Relaxed structures from a DFT study of these cases:
- C on O's site with added H near the interface of amorphous Al2O3 on amorphous In3GaZn2O8
- C on O's site near the interface of amorphous Al2O3 on amorphous In3GaZn2O8

They can include metastable forms and reference structures, such as a clean host or a free molecule. Learned potentials proposed many of the starting structures, and made any amorphous part.

A periodic cell (Al52CGa10HIn30O157Zn20, charge +4, net moment 1 μB), relaxed in r2SCAN:
271
Lattice="11 0 0 0 11 0 0 0 26.1985" pbc="T T T"
O 7.558 9.481 0.267
O 0.255 10.03 0.327
In 8.225 3.465 0.483
O 5.592 7.207 0.649
Zn 3.504 0.369 0.716
In 2.604 3.803 0.655
Zn 6.864 0.2 0.809
Ga 5.79 5.327 1.043
O 9.294 5.082 1.11
In 3.512 7.487 1.099
In 9.386 9.076 1.12
O 6.008 3.159 1.158
O 1.351 7.713 1.165
O 3.917 5.255 1.428
In 0.124 6.025 1.403
Zn 0.06 2.566 1.697
O 3.276 9.709 1.733
O 9.222 2.222 1.825
O 3.309 2.053 1.897
Zn 1.355 9.63 1.99
O 1.116 4.069 2.306
O 9.513 7.452 2.427
O 5.87 0.11 2.491
O 0.871 0.863 2.577
O 8.905 10.48 2.692
In 5.354 2.127 2.814
O 6.576 5.64 2.785
Zn 8.515 5.704 2.761
O 4.025 7.321 3.179
Zn 4.201 5.235 3.402
Ga 10.392 0.148 3.53
Ga 2.357 1.574 3.458
In 4.395 9.554 3.508
O 0.274 9.458 3.641
Zn 8.99 2.709 3.664
O 0.646 6.551 3.711
O 7.231 1.986 3.931
O 9.582 4.504 4.139
Ga 10.247 7.756 4.135
O 4.745 3.553 4.237
In 7.363 10.742 4.209
O 3.576 0.435 4.288
Zn 2.419 7.194 4.309
O 6.214 8.995 4.278
In 0.748 4.502 4.373
In 6.453 6.957 4.539
O 10.157 1.472 4.781
O 1.824 2.628 4.909
O 2.712 5.356 4.857
O 8.582 7.147 5.027
O 3.076 8.803 5.254
Zn 1.286 9.496 5.301
In 6.478 2.833 5.651
O 6.892 4.944 5.687
O 8.833 10.235 5.789
O 10.914 8.126 5.917
Zn 4.355 0.536 6.033
O 6.362 0.542 5.995
In 3.356 3.868 6.038
In 8.968 5.059 6.082
O 5.301 7.045 6.322
Zn 1.323 1.599 6.536
O 0.193 4.765 6.63
In 9.476 0.978 6.733
O 4.661 2.393 6.659
O 1.063 10.7 6.741
O 8.371 2.914 6.805
In 8.908 8.447 6.889
Zn 0.433 6.648 7.066
In 4.011 8.389 7.145
Zn 5.888 5.497 7.248
O 9.354 6.465 7.63
O 2.239 2.953 7.682
O 4.335 10.48 7.746
O 1.897 7.788 7.856
O 4.205 4.769 8.036
O 7.161 8.886 8.044
In 6.502 10.883 7.984
O 10.97 1.746 8.068
Ga 0.946 9.441 8.087
O 8.405 0.68 8.614
In 0.421 3.758 8.567
In 4.063 2.614 8.671
O 10.244 9.03 8.662
In 7.8 2.841 8.843
O 6.858 4.817 8.876
O 5.926 1.728 9.042
Zn 8.52 5.806 9.223
O 4.339 8.21 9.318
Zn 1.073 0.924 9.589
O 9.504 4.09 9.61
O 1.775 10.089 9.603
Zn 2.401 7.469 9.735
In 4.929 5.347 9.909
In 6.602 8.321 9.934
In 3.859 10.292 9.95
O 2.909 1.472 10.298
Ga 10.2 8.195 10.34
O 8.558 7.301 10.446
O 1.405 4.058 10.459
In 8.932 0.246 10.596
O 6.114 10.314 10.555
O 4.588 3.452 10.712
O 0.678 7.167 10.714
O 10.68 1.435 10.858
Zn 5.93 1.979 11.011
O 7.87 2.095 11.03
O 3.275 6.268 11.033
O 6.093 6.587 11.038
Ga 2.815 3.121 11.261
O 9.781 9.578 11.502
In 9.169 3.631 11.63
In 1.461 5.612 11.975
O 3.821 9.593 12.029
In 4.585 7.44 12.248
Zn 7.876 6.783 12.286
Ga 0.028 1.447 12.627
Zn 5.758 10.205 12.63
O 5.266 1.239 12.769
H 4.299 1.256 12.81
O 8.064 4.894 12.798
O 2.675 3.966 12.889
O 6.346 8.362 12.859
O 10.54 3.205 13.102
O 9.766 0.338 13.393
Ga 9.897 9.378 13.462
O 8.853 7.816 13.605
In 2.479 9.236 13.551
O 0.426 5.699 13.806
O 3.354 7.318 13.846
O 0.564 8.552 13.866
C 1.391 1.235 14.008
O 5.763 3.786 14.18
Zn 3.926 4.311 14.277
O 1.894 0.142 14.449
Ga 6.054 1.971 14.383
Al 7.617 4.232 14.4
O 7.836 2.372 14.479
Al 10.893 4.18 14.579
O 6.402 10.519 14.616
O 1.291 2.244 14.741
In 7.257 8.537 14.753
Al 0.566 7.09 14.915
O 9.305 9.764 15.317
In 9.103 0.881 15.36
O 9.312 4.408 15.409
O 7.232 5.666 15.452
O 3.179 9.284 15.565
Al 3.644 7.523 15.746
O 4.046 5.664 15.781
O 5.597 7.609 15.937
O 5.221 1.485 15.981
O 1.928 6.809 15.974
O 10.259 7.149 16.096
O 0.774 4.267 16.175
O 3.069 3.417 16.261
Al 8.78 6.16 16.282
Al 6.079 10.956 16.31
Al 5.706 5.772 16.411
Al 2.083 10.386 16.369
Al 2.381 5.129 16.509
O 10.404 2.086 16.587
Al 1.344 2.547 16.604
Al 9.843 8.814 16.736
O 8.107 7.998 16.784
O 7.715 0.312 16.871
O 2.155 1.025 16.912
O 0.508 9.636 16.854
Al 4.518 2.775 17.027
Al 9.505 3.525 17.23
O 5.664 4.106 17.23
O 5.489 9.707 17.378
Al 6.471 8.11 17.543
O 8.775 5.142 17.749
O 7.899 2.824 17.809
O 3.789 7.631 17.816
O 6.457 6.295 18.049
Al 7.12 4.406 18.215
O 2.692 10.141 18.189
O 2.345 5.24 18.285
Al 7.783 1.177 18.396
Al 4.137 9.239 18.403
O 4.163 1.99 18.537
O 1.396 2.624 18.559
Al 0.918 9.572 18.607
Al 2.535 1.069 18.736
Al 2.636 6.858 18.914
O 10.062 9.067 18.92
O 10.183 3.468 18.993
O 1.266 7.939 19.12
O 6.364 0.541 19.204
Al 1.098 4.326 19.232
O 9.291 0.827 19.261
O 6.746 8.476 19.27
O 0.827 0.217 19.361
Al 10.822 1.823 19.372
O 0.01 5.702 19.421
Al 9.361 5.005 19.842
Al 7.145 6.758 19.765
O 7.42 4.696 19.942
Al 10.619 7.387 19.851
O 8.88 6.805 19.972
Al 5.008 1.501 20.061
Al 9.408 10.27 20.127
O 4.493 9.289 20.167
Al 6.316 9.939 20.345
O 3.232 0.835 20.457
O 3.382 6.69 20.503
O 1.844 4.228 20.897
O 5.877 6.349 20.941
O 5.87 2.783 21.022
O 7.947 10.181 21.027
O 0.436 1.904 21.066
Al 0.984 0.163 21.285
Al 4.786 7.719 21.322
O 5.484 0.315 21.422
Al 6.081 4.59 21.397
O 2.029 9.705 21.39
O 9.78 4.617 21.547
O 10.439 10.311 21.521
Al 3.725 10.397 21.514
O 0.079 7.426 21.563
Al 2.91 5.452 21.668
O 6.153 8.762 21.964
Al 1.291 3.01 22.091
O 4.317 4.538 22.251
Al 1.635 8.126 22.346
Al 6.496 1.621 22.359
Al 0.022 5.742 22.464
O 3.574 8.231 22.572
O 8.157 2.274 22.709
Al 7.546 9.567 22.656
O 1.795 6.267 22.756
O 7.144 4.823 22.871
O 2.689 2.401 23.048
Al 8.802 4.106 22.966
O 0.981 0.395 23.121
O 0.519 3.986 23.297
Al 10.518 10.086 23.302
O 3.873 10.86 23.31
O 9.017 8.966 23.438
O 6.962 0.059 23.539
Al 4.096 3.347 23.548
O 5.542 2.329 23.722
O 9.74 5.893 23.705
Al 2.503 0.798 23.825
O 0.736 8.83 23.836
O 4.976 6.427 24.112
Al 4.103 7.894 24.215
Al 8.59 1.57 24.298
Al 6.54 5.774 24.259
Al 5.34 10.793 24.329
Al 9.24 7.422 24.373
O 9.899 0.367 24.54
O 9.301 3.362 24.634
O 7.534 7.17 24.796
O 5.336 9.095 24.816
Al 0.042 3.824 24.974
O 4.002 3.369 25.331
O 2.777 8.033 25.349
O 2.176 0.515 25.496
Al 0.391 0.595 25.608
Al 5.656 2.529 25.617
O 6.63 4.663 25.64
Al 0.983 8.384 25.606
O 7.451 1.742 25.675
O 5.126 0.727 25.845
O 10.249 7.73 25.792
Al 6.531 8.236 25.807
O 0.393 2.337 25.945
O 1.018 4.936 25.943

A periodic cell (Al52CGa10HIn30O157Zn20, charge +3), relaxed in r2SCAN:
271
Lattice="11 0 0 0 11 0 0 0 26.1985" pbc="T T T"
O 0.315 10.063 0.233
O 7.56 9.475 0.294
In 8.271 3.458 0.466
Zn 3.572 0.359 0.744
In 2.597 3.766 0.66
O 5.598 7.187 0.686
Zn 6.872 0.21 0.811
O 9.274 5.102 1.112
Ga 5.786 5.293 1.057
In 3.506 7.471 1.094
In 9.415 9.109 1.119
O 6.021 3.173 1.192
O 1.346 7.726 1.164
O 3.905 5.233 1.431
In 0.116 6.029 1.387
Zn 0.09 2.426 1.63
O 3.301 9.693 1.744
O 9.232 2.217 1.833
O 3.345 2.028 1.935
Zn 1.363 9.705 1.942
O 1.109 3.962 2.291
O 9.494 7.46 2.424
O 5.895 0.1 2.51
O 0.896 0.801 2.628
O 8.93 10.472 2.727
In 5.388 2.123 2.847
O 6.58 5.615 2.808
Zn 8.522 5.686 2.784
O 4.018 7.284 3.177
Zn 4.187 5.204 3.404
Ga 2.395 1.536 3.482
In 4.396 9.514 3.524
Ga 10.415 0.092 3.608
O 0.298 9.406 3.625
Zn 9.009 2.638 3.679
O 0.63 6.482 3.656
O 7.239 1.938 3.996
Ga 10.249 7.713 4.12
O 9.587 4.443 4.151
O 3.614 0.397 4.325
O 4.744 3.545 4.258
In 0.747 4.432 4.341
Zn 2.395 7.148 4.28
O 6.209 8.967 4.318
In 7.373 10.704 4.254
In 6.454 6.912 4.544
O 10.15 1.415 4.853
O 1.831 2.583 4.921
O 2.677 5.318 4.864
O 8.573 7.076 5.019
O 3.083 8.734 5.249
Zn 1.303 9.433 5.285
In 6.512 2.743 5.747
O 6.915 4.844 5.741
O 8.865 10.149 5.791
O 10.922 8.042 5.885
In 3.362 3.836 6.035
Zn 4.416 0.45 6.071
O 6.436 0.491 6.122
In 8.986 4.957 6.104
O 5.305 6.945 6.305
Zn 1.313 1.563 6.547
O 4.645 2.337 6.654
O 0.188 4.678 6.659
O 1.04 10.65 6.71
In 9.466 0.865 6.824
O 8.409 2.833 6.885
In 8.866 8.354 6.894
Zn 0.423 6.568 7.051
In 4.027 8.29 7.143
Zn 5.919 5.436 7.294
O 9.346 6.375 7.629
O 2.24 2.943 7.68
O 4.323 10.362 7.711
O 1.905 7.695 7.803
Ga 0.946 9.343 8.014
O 10.995 1.668 8.106
O 4.218 4.756 8.068
O 7.157 8.769 8.11
In 6.522 10.803 8.151
In 0.434 3.675 8.613
O 10.248 8.909 8.557
In 4.09 2.609 8.667
O 8.479 0.584 8.755
In 7.845 2.763 8.924
O 6.855 4.751 8.936
O 5.96 1.753 9.045
Zn 8.526 5.709 9.231
O 4.297 8.042 9.316
Zn 1.076 0.798 9.599
O 1.738 9.95 9.557
O 9.56 4.027 9.682
Zn 2.397 7.384 9.708
In 3.805 10.21 9.9
In 4.912 5.31 9.981
O 2.957 1.348 10.134
In 6.591 8.306 10.066
Ga 10.168 8.102 10.229
O 5.932 10.307 10.27
O 8.524 7.226 10.413
O 1.445 3.941 10.528
O 0.603 6.979 10.517
O 4.515 3.406 10.705
In 9.158 0.333 10.837
O 10.961 1.384 11.038
Zn 5.907 1.848 11.036
O 7.9 2.058 11.026
O 3.217 6.2 11.132
Ga 2.81 2.87 11.248
O 6.048 6.541 11.151
O 9.825 9.461 11.398
In 9.252 3.47 11.722
In 1.357 5.564 11.895
O 3.655 9.56 11.955
Zn 7.906 6.636 12.23
In 4.507 7.516 12.261
O 6.244 8.636 12.613
O 5.239 1.263 12.705
Zn 5.468 10.383 12.749
O 8.095 4.812 12.759
Ga 0.386 1.314 12.924
O 2.719 3.551 13.011
O 9.69 0.334 13.126
O 10.407 2.978 13.273
Ga 9.885 9.333 13.337
O 8.702 7.82 13.496
In 2.294 9.348 13.501
C 2.065 2.362 13.621
O 0.474 8.306 13.614
O 0.506 5.504 13.783
O 3.313 7.443 13.87
H 2.871 1.711 13.97
O 5.735 3.868 14.13
Ga 5.955 2.015 14.213
O 1.147 10.95 14.253
O 7.754 2.399 14.431
Al 7.592 4.238 14.385
Zn 3.933 4.333 14.426
In 7.13 8.573 14.602
O 1.343 2.823 14.691
Al 10.908 4.013 14.657
O 6.322 10.501 14.653
Al 0.553 6.984 14.797
O 9.278 9.812 15.104
In 9.074 0.935 15.171
O 9.292 4.466 15.372
O 7.193 5.712 15.408
O 2.951 9.389 15.547
Al 3.544 7.641 15.74
O 4.008 5.761 15.813
O 5.25 1.584 15.924
O 1.856 6.823 15.946
O 10.206 7.171 15.912
O 5.567 7.704 15.891
Al 1.669 10.541 15.972
Al 8.761 6.175 16.203
Al 6.087 0.053 16.304
O 3.076 3.51 16.309
O 10.389 2.159 16.4
O 0.645 4.347 16.43
Al 5.686 5.868 16.405
Al 9.776 8.838 16.483
Al 1.331 2.602 16.552
Al 2.329 5.193 16.566
O 8.102 8.088 16.704
O 7.764 0.361 16.81
O 2.051 1.031 16.777
O 0.326 9.698 16.865
Al 4.553 2.833 17.001
Al 9.598 3.616 17.182
O 5.678 4.182 17.224
O 5.466 9.801 17.37
Al 6.48 8.226 17.496
O 8.8 5.22 17.716
O 7.967 2.892 17.765
O 3.734 7.736 17.761
O 6.464 6.402 18.006
Al 7.166 4.452 18.168
Al 7.842 1.238 18.334
O 2.368 5.311 18.324
Al 4.068 9.357 18.345
O 2.625 10.246 18.284
O 4.16 1.985 18.462
O 1.404 2.624 18.551
Al 0.88 9.645 18.594
Al 2.515 1.063 18.673
Al 2.632 6.947 18.903
O 10.225 3.526 18.992
O 1.269 8.007 19.114
O 10.108 9.132 19.129
O 6.409 0.628 19.164
Al 1.084 4.375 19.196
O 6.777 8.563 19.234
O 9.3 0.914 19.292
O 0.781 0.265 19.443
Al 10.848 1.878 19.429
O 0.019 5.772 19.451
Al 7.152 6.839 19.717
Al 9.371 5.072 19.838
O 7.423 4.749 19.902
Al 10.615 7.478 19.872
Al 5.013 1.567 20.002
O 8.877 6.851 19.986
O 4.497 9.36 20.135
Al 9.44 10.37 20.192
Al 6.336 10.016 20.291
O 3.255 0.927 20.438
O 3.395 6.763 20.479
O 1.863 4.276 20.869
O 5.889 6.423 20.906
O 5.853 2.857 20.988
O 7.946 10.242 21.038
O 0.448 1.954 21.148
Al 4.78 7.794 21.28
Al 0.963 0.226 21.374
O 5.509 0.387 21.382
Al 6.094 4.662 21.353
O 9.78 4.653 21.546
O 2.047 9.817 21.503
Al 3.752 10.504 21.471
Al 2.919 5.516 21.631
O 0.081 7.49 21.59
O 10.412 10.43 21.642
O 6.129 8.826 21.956
Al 1.346 3.088 22.089
O 4.326 4.614 22.239
Al 6.476 1.696 22.317
Al 1.646 8.169 22.365
Al 0.024 5.786 22.456
O 3.577 8.22 22.577
Al 7.529 9.601 22.637
O 8.143 2.307 22.684
O 1.799 6.301 22.738
O 7.145 4.864 22.851
O 2.734 2.445 23.034
Al 8.798 4.121 22.951
O 0.981 0.458 23.348
O 0.553 4.038 23.293
O 3.935 10.899 23.294
O 8.961 8.931 23.444
Al 10.436 10.038 23.358
O 6.984 0.1 23.549
Al 4.12 3.424 23.543
O 5.561 2.398 23.711
O 9.751 5.904 23.714
O 0.713 8.838 23.849
Al 2.604 0.861 23.855
O 4.971 6.42 24.181
Al 4.112 7.897 24.214
Al 8.533 1.537 24.26
Al 6.535 5.761 24.269
Al 5.375 10.795 24.34
Al 9.221 7.407 24.398
O 9.817 0.331 24.534
O 9.304 3.37 24.61
O 5.355 9.094 24.83
O 7.533 7.132 24.852
Al 0.046 3.826 24.951
O 4.006 3.389 25.334
O 2.783 8.05 25.349
Al 0.478 0.596 25.362
O 2.293 0.592 25.531
Al 5.684 2.583 25.614
O 6.608 4.609 25.624
Al 0.987 8.409 25.612
O 7.457 1.766 25.68
O 5.17 0.751 25.843
O 10.243 7.747 25.805
Al 6.533 8.221 25.839
O 0.403 2.311 25.87
O 1.007 4.923 25.96

A periodic cell (Al52CGa10HIn30O157Zn20, charge +3), relaxed in r2SCAN:
271
Lattice="11 0 0 0 11 0 0 0 26.1985" pbc="T T T"
O 0.322 10.062 0.234
O 7.559 9.465 0.294
In 8.264 3.453 0.469
In 2.592 3.757 0.66
O 5.587 7.173 0.672
Zn 6.884 0.206 0.808
Zn 3.581 0.353 0.759
O 9.279 5.098 1.087
Ga 5.781 5.281 1.05
In 3.503 7.462 1.093
In 9.42 9.112 1.112
O 6.021 3.172 1.19
O 1.35 7.726 1.167
O 3.902 5.223 1.43
In 0.12 6.027 1.389
Zn 0.093 2.414 1.63
O 3.305 9.684 1.742
O 9.235 2.209 1.819
O 3.348 2.027 1.934
Zn 1.369 9.712 1.941
O 1.111 3.947 2.29
O 9.504 7.453 2.401
O 5.894 0.096 2.497
O 0.902 0.788 2.622
O 8.933 10.478 2.706
In 5.384 2.115 2.836
O 6.59 5.611 2.784
Zn 8.529 5.683 2.762
O 4.03 7.278 3.168
Zn 4.193 5.201 3.401
Ga 2.395 1.532 3.476
In 4.403 9.509 3.517
Ga 10.412 0.087 3.606
O 0.64 6.474 3.638
O 0.294 9.401 3.613
Zn 9.015 2.649 3.66
O 7.248 1.942 3.963
O 9.596 4.452 4.128
Ga 10.261 7.706 4.096
In 7.377 10.709 4.229
O 3.621 0.396 4.311
O 4.761 3.542 4.253
In 0.755 4.425 4.337
Zn 2.403 7.139 4.265
O 6.223 8.967 4.295
In 6.47 6.915 4.513
O 10.172 1.44 4.822
O 2.685 5.31 4.848
O 1.844 2.58 4.912
O 8.589 7.088 4.988
O 3.082 8.735 5.226
Zn 1.3 9.428 5.273
In 6.507 2.765 5.699
O 6.936 4.865 5.693
O 8.908 10.177 5.741
O 10.941 8.034 5.864
In 3.368 3.835 6.033
Zn 4.418 0.468 6.056
O 6.438 0.493 6.076
In 9.001 4.974 6.08
O 5.274 6.932 6.238
Zn 1.333 1.549 6.531
O 4.666 2.342 6.647
O 0.205 4.683 6.639
O 1.073 10.641 6.699
In 9.478 0.899 6.785
O 8.401 2.847 6.837
In 8.92 8.38 6.847
Zn 0.442 6.573 7.052
In 4.025 8.289 7.103
Zn 5.913 5.444 7.231
O 9.373 6.403 7.591
O 2.256 2.913 7.665
O 4.337 10.37 7.701
O 1.906 7.713 7.816
O 4.21 4.749 8.003
O 7.168 8.77 7.975
Ga 0.969 9.373 8.033
O 0.007 1.666 8.065
In 6.53 10.806 8.094
In 0.446 3.666 8.594
O 10.273 8.927 8.572
O 8.459 0.602 8.691
In 4.085 2.604 8.664
In 7.804 2.786 8.861
O 6.852 4.788 8.869
O 5.941 1.724 9.036
Zn 8.524 5.754 9.175
O 4.354 8.003 9.222
Zn 1.111 0.839 9.621
O 9.531 4.066 9.583
O 1.791 9.997 9.554
Zn 2.391 7.4 9.716
In 4.887 5.368 9.89
In 6.592 8.248 9.893
In 3.872 10.214 9.881
O 2.97 1.397 10.22
O 6.045 10.248 10.233
Ga 10.201 8.113 10.252
O 1.503 3.959 10.439
O 8.542 7.252 10.387
O 0.629 7 10.595
O 4.594 3.456 10.658
In 9.046 0.321 10.752
O 10.807 1.461 10.879
Zn 5.903 1.914 11.039
O 7.874 2.117 10.969
O 3.252 6.241 11.077
O 6.077 6.555 11.061
Ga 2.901 2.984 11.282
O 9.827 9.503 11.396
In 9.126 3.638 11.61
In 1.447 5.493 11.929
O 3.835 9.468 11.86
Zn 7.857 6.756 12.228
In 4.577 7.464 12.249
O 5.314 1.212 12.691
Ga 0.082 1.462 12.722
O 6.316 8.53 12.711
Zn 5.587 10.325 12.704
O 8.013 4.898 12.755
O 2.719 3.84 12.903
O 10.496 3.222 13.013
O 9.55 0.391 13.113
Ga 9.87 9.341 13.325
O 8.762 7.821 13.537
In 2.462 9.37 13.466
C 1.325 0.225 13.692
O 0.523 8.46 13.711
O 0.53 5.591 13.807
O 3.367 7.46 13.864
H 1.876 2.984 14.079
O 5.739 3.844 14.139
Ga 5.974 1.99 14.215
Zn 3.936 4.387 14.31
O 7.777 2.408 14.434
Al 7.572 4.247 14.371
Al 10.911 4.091 14.602
O 1.139 2.723 14.675
In 7.162 8.554 14.66
O 6.351 10.488 14.671
Al 0.582 7.062 14.804
O 0.939 0.149 14.871
O 9.355 9.846 15.118
In 9.07 0.939 15.241
O 9.294 4.452 15.324
O 7.199 5.718 15.41
O 2.993 9.372 15.572
Al 3.573 7.614 15.743
O 4.015 5.741 15.794
O 5.244 1.573 15.924
O 10.215 7.169 15.918
O 5.568 7.691 15.928
O 1.875 6.835 15.96
Al 8.792 6.136 16.174
Al 6.08 0.044 16.315
O 3.022 3.499 16.255
Al 5.686 5.854 16.41
Al 1.856 10.401 16.416
O 10.37 2.118 16.511
Al 1.282 2.584 16.511
O 0.604 4.356 16.463
Al 9.797 8.83 16.477
Al 2.308 5.181 16.561
O 8.107 8.128 16.714
O 7.753 0.345 16.841
O 2.103 1.071 16.87
Al 4.515 2.84 16.97
O 0.327 9.62 17.014
Al 9.621 3.613 17.213
O 5.668 4.175 17.218
O 5.452 9.798 17.392
Al 6.483 8.218 17.516
O 8.802 5.208 17.693
O 7.966 2.882 17.776
O 3.734 7.714 17.791
O 6.477 6.39 18.016
Al 7.165 4.441 18.162
O 2.586 10.197 18.21
O 2.362 5.299 18.326
Al 7.844 1.234 18.358
Al 4.068 9.329 18.371
O 4.168 2.026 18.473
O 1.386 2.635 18.609
Al 2.515 1.124 18.714
Al 0.82 9.603 18.75
Al 2.632 6.922 18.928
O 10.201 3.523 19.033
O 6.409 0.614 19.183
Al 1.081 4.373 19.215
O 1.281 7.982 19.22
O 9.296 0.903 19.33
O 6.766 8.551 19.257
O 10.106 9.114 19.283
O 0.8 0.262 19.494
Al 10.844 1.877 19.455
O 0.011 5.76 19.489
Al 7.147 6.819 19.728
O 7.422 4.73 19.902
Al 9.365 5.045 19.878
Al 10.596 7.447 19.948
Al 5.024 1.563 20.001
O 8.865 6.821 20.019
O 4.472 9.352 20.146
Al 6.321 10.007 20.312
Al 9.413 10.384 20.265
O 3.278 0.902 20.416
O 3.411 6.736 20.496
O 1.863 4.276 20.89
O 5.893 6.408 20.92
O 5.861 2.84 21
O 7.917 10.242 21.08
O 0.435 1.956 21.182
Al 4.775 7.772 21.295
Al 0.933 0.237 21.446
O 5.497 0.374 21.397
Al 6.096 4.645 21.357
O 2.022 9.827 21.522
Al 3.741 10.493 21.491
O 9.781 4.636 21.583
Al 2.923 5.505 21.654
O 0.053 7.471 21.66
O 10.381 10.457 21.711
O 6.109 8.811 21.967
Al 1.347 3.089 22.107
O 4.333 4.598 22.245
Al 6.474 1.675 22.327
Al 1.636 8.166 22.392
Al 0.031 5.763 22.503
O 3.565 8.235 22.578
O 8.14 2.286 22.694
Al 7.503 9.58 22.669
O 1.81 6.3 22.759
O 7.144 4.848 22.855
O 2.744 2.436 23.029
Al 8.787 4.095 22.968
O 0.573 4.041 23.318
O 3.927 10.894 23.309
O 0.985 0.478 23.386
Al 10.4 10.009 23.405
Al 4.127 3.413 23.546
O 8.938 8.904 23.469
O 6.975 0.086 23.567
O 5.561 2.382 23.717
O 9.755 5.872 23.76
Al 2.614 0.871 23.881
O 0.711 8.846 23.868
O 4.967 6.422 24.151
Al 4.109 7.899 24.213
Al 8.534 1.525 24.274
Al 6.524 5.752 24.264
Al 9.213 7.379 24.421
Al 5.367 10.793 24.356
O 9.809 0.315 24.563
O 9.305 3.346 24.615
O 5.356 9.088 24.832
O 7.524 7.112 24.863
Al 0.038 3.832 24.967
O 4.003 3.381 25.333
O 2.782 8.047 25.348
Al 0.486 0.597 25.363
O 2.301 0.598 25.554
Al 5.683 2.58 25.616
O 6.593 4.592 25.611
Al 0.99 8.408 25.624
O 7.454 1.758 25.686
O 10.245 7.746 25.809
Al 6.53 8.213 25.843
O 5.169 0.749 25.852
O 0.411 2.313 25.872
O 1.011 4.928 25.966
